DFT results

strontium scandium copper telluride (SrScCuTe3) (Cmcm), (1 1 0) surface plane, 4.0 Å thick
functional: r²SCAN+rVV10
IP: 4.83 eV

aluminum bismuth sulfide (AlBiS2) (R-3m), (11-20) surface plane, 7.0 Å thick
functional: r2SCAN
IP: 4.76 eV